- rhombohedral CuPaCl$_{6}$ (space group R$\bar{3}$): r²SCAN crystal density 4.06 g/cm^3, decomposition energy ΔE$_{d}$ (compound minus competing phases) 4 meV/atom, cohesive energy E$_{c}$ 3.99 eV per atom
- CaLu2H4O2 (space group Imm2): r²SCAN atomic volume 11.8 A^3/atom
- ZnAl2S4 (space group I-42m): r²SCAN E$_{form}$ -1.19 eV per atom
- Ba2Cu2HgO4 (space group C2/m): r2SCAN with independent particles and HSE06's gap, where absorption reaches 1 per μm (remark: by direct transitions alone, 0.11 eV above the indirect gap) photon energy at which the absorption coefficient reaches 1 μm⁻¹ 3.05 eV